DFT results

| formula | symmetry | system | method | remark | result |
|---|---|---|---|---|---|
| cristobalite-like germanium(IV) selenide | #122 | point defect Sn<sub>Se</sub>, with the pure elements as reservoirs | DFT-HSE06 | not checked against measurements | defect formation energy at the valence band maximum (q = +2) -0.04 eV |
| HfZrO4 | P21 | Pd on Zr's site, an ordered alloy, in the growth that favours it most, with chemical potentials relative to the elements of -0.08 eV for Pd and -9.04 eV for Zr | r²SCAN with HSE06 band edges | not checked against measurements | defect formation energy at the valence band maximum (q = +3) -0.15 eV; defect formation energy at the valence band maximum (q = +2) 0.33 eV; defect formation energy at the valence band maximum (q = +1) 1.19 eV; defect formation energy at the valence band maximum (q = 0) 2.05 eV; defect formation energy at the valence band maximum (q = -1) 4.16 eV; defect formation energy at the valence band maximum (q = -2) 6.99 eV |
| GaAl3P4 | P-43m | interstitial F, an ordered alloy, in the growth that favours it most, with chemical potentials relative to the elements of -4.67 eV for F | r²SCAN with HSE06 band edges | a lower state may be missing; not checked against measurements | defect formation energy at the valence band maximum (q = +1) 2.32 eV; defect formation energy at the valence band maximum (q = -1) 3.26 eV; formation energy for E<sub>F</sub> in the middle of the band gap 2.10 eV |
| zinc-blende indium monoantimonide | #216 | point defect Bi<sub>In</sub>, in the growth that favours it most, with chemical potentials relative to the elements of 0 eV for Bi and -0.38 eV for In | r²SCAN+rVV10 with HSE06 band edges | an unsure finite-size correction; a lower state may be missing; not checked against measurements | defect formation energy at the valence band maximum (q = +2) 0.80 eV; defect formation energy at the valence band maximum (q = +1) 0.73 eV; formation energy for E<sub>F</sub> in the middle of the band gap 0.92 eV |
| monoclinic Al7BN8 | Cm | Bi substitutional on Al, ordered alloy, Wyckoff 4b, NN: 4 N, d_avg = 1.88 Å, growth limit of lowest defect formation energy, Δμ(Bi) = 0 eV, Δμ(Al) = -2.23 eV vs. elements | r²SCAN with HSE06 band edges | the host itself is unstable; the chemical potentials are unsure; not checked against measurements | defect formation energy at the valence band maximum (q = +2) 1.24 eV; defect formation energy at the valence band maximum (q = +1) 2.86 eV; defect formation energy at the valence band maximum (q = 0) 4.97 eV; defect formation energy at the valence band maximum (q = -1) 9.47 eV; defect formation energy at the valence band maximum (q = -2) 14.20 eV; defect formation energy at the valence band maximum (q = -3) 19.70 eV |
| α-quartz germanium(IV) oxide | #152 | point defect Li<sub>Ge</sub>, in the growth that favours it most, with chemical potentials relative to the elements of -3.34 eV for Li and -3.08 eV for Ge | r²SCAN with HSE06 band edges | not checked against measurements | defect formation energy at the valence band maximum (q = +2) 2.31 eV; defect formation energy at the valence band maximum (q = +1) 4.28 eV; defect formation energy at the valence band maximum (q = 0) 6.67 eV; defect formation energy at the valence band maximum (q = -1) 9.33 eV; defect formation energy at the valence band maximum (q = -2) 13.02 eV; formation energy for E<sub>F</sub> in the middle of the band gap 6.58 eV |
| γ-InSe | R3m | interstitial Cr, in the growth that favours it most, with chemical potentials relative to the elements of -0.2 eV for Cr | r²SCAN+rVV10 with HSE06 band edges | a lower state may be missing; an unsure finite-size correction; not checked against measurements | defect formation energy at the valence band maximum (q = +3) 0.91 eV |
| zinc-blende aluminum monophosphide | - | point defect Sr<sub>Al</sub>, in the growth that favours it most, with chemical potentials relative to the elements of -2.39 eV for Sr and -1.25 eV for Al | r²SCAN with HSE06 band edges | not converged with the cell's size; not checked against measurements | defect formation energy at the valence band maximum (q = +1) 2.85 eV; defect formation energy at the valence band maximum (q = 0) 3.23 eV; defect formation energy at the valence band maximum (q = -1) 4.30 eV; formation energy for E<sub>F</sub> in the middle of the band gap 3.16 eV |
| cubic ordered Ga<sub>0.875</sub>Al<sub>0.125</sub>As | #216 | point defect Ta<sub>i</sub>, an ordered alloy, in the growth that favours it most, with chemical potentials relative to the elements of -0.51 eV for Ta | r²SCAN with HSE06 band edges | a lower state may be missing; not checked against measurements | defect formation energy at the valence band maximum (q = +3) 3.05 eV; defect formation energy at the valence band maximum (q = +2) 2.89 eV; defect formation energy at the valence band maximum (q = +1) 3.65 eV; defect formation energy at the valence band maximum (q = 0) 4.85 eV; defect formation energy at the valence band maximum (q = -1) 6.43 eV; formation energy for E<sub>F</sub> in the middle of the band gap 4.37 eV |
| AlSb | F-43m | Bi on Al's site, in the growth that favours it most, with chemical potentials relative to the elements of -0.03 eV for Bi and -0.48 eV for Al | r²SCAN+rVV10 with HSE06 band edges | not checked against measurements | defect formation energy at the valence band maximum (q = +2) 0.41 eV; defect formation energy at the valence band maximum (q = +1) 0.62 eV; defect formation energy at the valence band maximum (q = 0) 1.34 eV; defect formation energy at the valence band maximum (q = -1) 3.29 eV; defect formation energy at the valence band maximum (q = -2) 5.14 eV; formation energy for E<sub>F</sub> in the middle of the band gap 1.34 eV |
| tetragonal ordered In<sub>0.5</sub>Al<sub>0.5</sub>P | #115 | point defect Mg<sub>Al</sub>, in the growth that favours it most, with chemical potentials relative to the elements of -1.25 eV for Mg and -1.31 eV for Al | r²SCAN with HSE06 band edges | not checked against measurements | defect formation energy at the valence band maximum (q = 0) 1.31 eV; defect formation energy at the valence band maximum (q = -1) 1.38 eV; formation energy for E<sub>F</sub> in the middle of the band gap 0.25 eV |
| cubic ordered In<sub>0.25</sub>Al<sub>0.75</sub>P | #215 | point defect Rh<sub>In</sub>, an ordered alloy, in the growth that favours it most, with chemical potentials relative to the elements of -1.3 eV for Rh and -0.3 eV for In | r²SCAN with HSE06 band edges | not checked against measurements | defect formation energy at the valence band maximum (q = +2) 1.55 eV; defect formation energy at the valence band maximum (q = +1) 1.86 eV; defect formation energy at the valence band maximum (q = 0) 2.77 eV; defect formation energy at the valence band maximum (q = -1) 4.10 eV; defect formation energy at the valence band maximum (q = -2) 6.47 eV; formation energy for E<sub>F</sub> in the middle of the band gap 2.77 eV |
| zinc-blende gallium(III) antimonide | - | point defect Mn<sub>i</sub>, in the growth that favours it most, with chemical potentials relative to the elements of -0.38 eV for Mn | r²SCAN+rVV10 with HSE06 band edges | an unsure finite-size correction; a lower state may be missing; not checked against measurements | defect formation energy at the valence band maximum (q = +2) 1.13 eV; defect formation energy at the valence band maximum (q = +1) 1.58 eV; formation energy for E<sub>F</sub> in the middle of the band gap 2.01 eV |
| stibnite (diantimony trisulfide) | - | point defect H<sub>i</sub>, in the growth that favours it most, with chemical potentials relative to the elements of -0.71 eV for H | r²SCAN+rVV10 with HSE06 band edges | a lower state may be missing; not checked against measurements | defect formation energy at the valence band maximum (q = +1) -0.08 eV; defect formation energy at the valence band maximum (q = -1) 2.48 eV; formation energy for E<sub>F</sub> in the middle of the band gap 0.84 eV |
| ScAl7N8 | Cm | Nb on Sc's site, an ordered alloy, in the growth that favours it most, with chemical potentials relative to the elements of -0.39 eV for Nb and -1.62 eV for Sc | r²SCAN with HSE06 band edges | the host itself is unstable; the chemical potentials are unsure; not checked against measurements | defect formation energy at the valence band maximum (q = +2) -4.36 eV; defect formation energy at the valence band maximum (q = +1) -1.18 eV; defect formation energy at the valence band maximum (q = 0) 2.71 eV; defect formation energy at the valence band maximum (q = -1) 7.86 eV; defect formation energy at the valence band maximum (q = -2) 13.44 eV; formation energy for E<sub>F</sub> in the middle of the band gap 0.98 eV |
| monoclinic Al<sub>3</sub>N<sub>4</sub>Y | #8 | point defect Pb<sub>Al</sub>, an ordered alloy, on the 2a site with 4 N neighbours at a mean 1.96 Å, in the growth that favours it most, with chemical potentials relative to the elements of 0 eV for Pb and -2.23 eV for Al | r²SCAN with HSE06 band edges | the host itself is unstable; the chemical potentials are unsure; the defect may not keep this charge in a larger cell; not checked against measurements | defect formation energy at the valence band maximum (q = -3) 12.03 eV |